When rhombohedral RbNdS$_2$ in R-3m is calculated with GGA-PBE, the crystallographic density D$_x$ is 4.09 g cm⁻³ and the ΔE vs. competing phases is -158 meV per atom. We ran GGA-PBE on trigonal SrLuInBr$_6$ in P-31c and found that its crystallographic density D$_x$ is 4.01 g cm⁻³, its ΔE vs. competing phases is 2 meV per atom and its cohesion energy is 3.51 eV/atom. When M'-yttrium tantalate in P2/c is calculated with GGA-PBE, the crystallographic density D$_x$ is 7.34 g cm⁻³, the ΔE vs. competing phases is -56 meV per atom and the cohesion energy is 7.40 eV/atom. Measurements on YTaO4 (M' monoclinic, P2/c) find a density of 7.55 g/cm³ (lightly doped phosphor). We ran r²SCAN+U on Mn5O8 in R-3m and found that its crystallographic density D$_x$ is 4.70 g cm⁻³ and its ΔE vs. competing phases is 113 meV per atom. In the lab, Mn5O8 (phase not stated) shows a density of 4.85 g/cm³ (293 K). When CsCl-type HoAu is calculated with GGA-PBE, the crystallographic density D$_x$ is 13.07 g cm⁻³, the ΔE vs. competing phases is 24 meV per atom and the DOS(E$_F$) is 0.50 per eV per atom. We ran r²SCAN on Ti2MnH6 in Fm-3m and found that its crystallographic density D$_x$ is 4.32 g cm⁻³, its ΔE vs. competing phases is 96 meV per atom, its cohesion energy is 3.24 eV/atom and its DOS(E$_F$) is 0.39 per eV per atom. We ran r²SCAN on K2FeH5 in Cm and found that its crystallographic density D$_x$ is 2.11 g cm⁻³ and its cohesion energy is 2.40 eV/atom. When hexagonal manganese monoxide in P6$_3$/mmc is calculated with r²SCAN+U, the crystallographic density D$_x$ is 4.64 g cm⁻³. Experiment gives MnO (cubic, Fm-3m) a density of 5.37 g/cm³ (298 K).